Calculated properties

r²SCAN+rVV10 on rescaled r²SCAN geometries gives the V_Rh–Ar complex in RhSi (space group Pnma) (Ar next to 3 Rh and 5 Si, host Si displaced off the lattice sites, including the vacancy's formation, Ar taken from Ar gas, removed Rh referred to the pure element) (remark: not checked against measurements) a solution energy (without zero-point energy) of 8.41 eV and a solution energy (with zero-point energy from r2SCAN) of 8.45 eV.
HSE06 hybrid DFT predicts that C on Ga's site with added H near the interface of Si3N4 on the polar faces of GaN (0.5 Å into the GaN from interface 1, the Ga face, (0001), of GaN against Si3N4) (remark: one site in one model; not checked against measurements) has a binding energy (positive if bound) relative to interstitial H 4.9 Å into the GaN (Fermi level at the VBM of GaN) of 1.31 eV and a binding energy (positive if bound) relative to interstitial H 4.9 Å into the GaN (Fermi level at mid-gap of GaN) of 1.31 eV.